- K3 O8 Pa1 Si2 [P-3m1]: r2SCAN m* of holes parallel to the (001) plane 6.5 m_e, effective mass of holes in the c direction 14 m_e
- As2 Ca2 Ge1 [P2_1/c]: r2SCAN m_h at 4° to the (001) plane normal 0.96 m_e, m* of holes at 4° from the a-axis 2.1 m_e, hole eff. mass (b direction) 3.3 m_e